According to GGA-PBEsol, indium thallium aluminum antimonide (In₂TlAl₂Sb₅) (Imm2, #44) (remark: without LO-TO splitting) has a highest zone-center phonon frequency of 303 cm-1.

At the r²SCAN+D3(BJ) level, rhombohedral tungsten(IV) sulfide (+3.6% shear, axes [112̄0] and [11̄00]) shows a lowest optical phonon at the zone centre (negative if imaginary) of 296.4 cm⁻¹.

According to rev-vdW-DF2, the Sc-Nb-Mn compound ScNbMn₂ (P4/mmm, #123) has a theoretical band gap of 0.00 eV.

At the r²SCAN level, InAl₄NAs₄ (Imm2, #44) shows a hole mass (harmonic mean over directions) of 0.257 m_e.